Simulation summary

## amorphous In-Ga-Zn oxide (In:Ga:Zn = 1:4:1), O vacancy (charge +1; the missing O was bonded to 3 Ga and 1 Zn; nearest metals Ga at 1.7 Å, Ga at 2.0 Å, Ga at 2.4 Å, Zn at 2.6 Å and Ga at 3.6 Å)
r2SCAN results
remark: not checked against measurements; a learned potential made the glass; this form is never the stable one in HSE06
standard deviation of the whole ESR pattern from In, Ga and H hyperfine splittings: 74.7 mT
standard deviation of the whole ESR pattern from In, Ga and H hyperfine splittings (without the nucleus that adds most): 23.9 mT
participation ratio of the spin (as a share of a cell of about 170 atoms): 0.040